* OH-terminated amorphous SiO$_{2}$ (4.1 OH nm⁻²), (cyclopentadienyl)trimethoxohafnium adsorbed, 1.45 nm² of surface per supercell: ωB97M-V//r2SCAN+rVV10 (remark: not checked against measurements; one patch of a glass that a learned potential made; the slab has a lower form) molecular adsorption energy (negative if bound) -1.44 eV